Simulation summary

crystal, space group, system, method, remark, result, experiment
orthorhombic Cs₂CuPaS₄, "Fddd, no. 70", -, r²SCAN+rVV10, the crystal is unstable, energy to give off solid S -2.96 eV per S atom, -
EuNi4Cu, P63/mmc, -, "r²SCAN+U, with Eu²⁺ and U = 5 eV", -, position of the lowest empty 4f level by r2SCAN+U 8.8 eV; position of the highest filled 4f level by r2SCAN+U -0.6 eV, -
trigonal Ni₄Mn₅F₁₈, "P321, no. 150", -, "r²SCAN+U, by a search for non-collinear orders", -, net moment with spins free to turn 17 μB per formula unit, -
Ba2PdWO6, Fm-3m, -, PBE, -, density 7.62 g/cm³; energy above competing phases 103 meV/atom; cohesive energy 5.61 eV/atom, -
monoclinic lithium nickel dioxide, "C2/m, no. 12", -, r2SCAN, -, density 4.89 g/cm³; energy above competing phases 18 meV/atom; cohesive energy 4.52 eV/atom, LiNiO2 (R-3m): density 4.8 g/cm³
tetragonal LiTlO₂, "I4̄2d, no. 122", -, "a search for the first decomposition (r²SCAN), in part estimated by learned potentials", -, mass that the first step gives off as O2 3.9 %, -
orthorhombic CsCd₃AuTe₄, "C222, no. 21", -, r²SCAN+rVV10, -, energy of formation -0.61 eV/atom, -
tetragonal lithium calcium germanate, "I4̄, no. 82", -, r2SCAN, -, energy of formation -2.34 eV/atom, -
cubic Ni₃InH, "Pm3̄m, no. 221", element: H, r2SCAN, -, computed band gap with all the H removed 0.00 eV, -
triclinic calcium magnesium orthosilicate, "P1̄, no. 2", -, r2SCAN, -, density 2.96 g/cm³; energy above competing phases 57 meV/atom; cohesive energy 5.99 eV/atom, "CaMgSiO4 (monticellite, Pnma): density 3.046 g/cm³ (298 K)"
trigonal Be₃ZrS₄, "P3m1, no. 156", -, r2SCAN, -, volume 15.4 Å³/atom, -
Sr2Br3, P63mc, -, HSEsol, -, energy of formation -2.09 eV/atom, -
calcite-type aluminium orthoborate, "R3̄c, no. 167", -, r2SCAN, -, energy of formation -2.96 eV/atom, -
rhombohedral Gd₇Lu₂O₃N₇, "R3m, no. 160", -, r2SCAN, -, density 9.46 g/cm³; energy above competing phases 54 meV/atom; cohesive energy 6.45 eV/atom, -
tetragonal TiGeSi₄O₁₂, "I4̄, no. 82", -, r2SCAN, -, computed band gap 5.08 eV, -
(110) cubic Ti₃Pt surface, "Pm3̄m, no. 221", -, r2SCAN, -, surface energy 2.06 J/m2, -
Hf9Mo4Si, P63/mmc, -, r2SCAN, -, energy given off on taking up F2 10.19 eV per molecule; mass that the first step takes up as F2 18.8 %, -
rhombohedral FeAl(BO₃)₂, "R3̄, no. 148", -, r²SCAN+U, -, computed least direct gap 2.71 eV, -
tetragonal TlYSe₄, "P4/nbm, no. 125", -, r2SCAN, -, net moment 0.00 μB/atom, -
Na2LiAs, Cmcm, -, PBE, -, computed least direct gap 0.49 eV, -
tetragonal Mn₂AsSe, "I4₁/amd, no. 141", -, r2SCAN, -, density 5.76 g/cm³; energy above competing phases 104 meV/atom; cohesive energy 3.55 eV/atom; states at Fermi level 0.28 per eV per atom, -
tetragonal Co₂O(PO₄), "I4₁/amd, no. 141", -, PBE, -, shear modulus 25 GPa; Young's modulus 72 GPa, -
tetragonal LiBaInSb₂, "I4̄m2, no. 119", element: Ba, "r²SCAN+rVV10, harmonic", -, "lowest optical phonon at Γ (negative if imaginary) by r2SCAN 59 cm⁻¹; highest phonon at Γ without the LO shift by r2SCAN 295 cm⁻¹; lowest phonon among the waves that double the cell (negative if imaginary) by r2SCAN 29 cm⁻¹; most imaginary phonon (negative, or 0 if there is none) by r2SCAN 0 cm⁻¹; top of the phonon spectrum by r2SCAN 310 cm⁻¹; mean phonon frequency by r2SCAN 129 cm⁻¹", -
V2ReRh9, R3m, -, r2SCAN, -, shear modulus 149.9 GPa; Young's modulus 384 GPa, -
trigonal Li₂ThN₂, "P3̄m1, no. 164", -, HSE06, -, computed least direct gap 3.47 eV, -
hexagonal LiMnGe, "P6₃/mmc, no. 194", -, r2SCAN, -, net moment 1.31 μB/atom, -
monoclinic CsTaVO₅, "C2/m, no. 12", -, r2SCAN, -, bulk modulus 68 GPa, -
In3MoBr5, C2/m, -, r²SCAN+U, -, energy of formation -0.70 eV/atom, -
scheelite-type strontium chromate(VI), -, -, r2SCAN, -, mass that the first step gives off as O2 6.5 %, -
stannite-type Cu₂FeGeS₄, -, -, PBE, -, energy of formation -0.34 eV/atom, -
monoclinic P₂S₈, "C2/c, no. 15", -, r²SCAN+D4, -, energy of formation -0.07 eV/atom, -
K3Au2F9, C2/m, -, PBEsol, -, volume 18.4 Å³/atom, -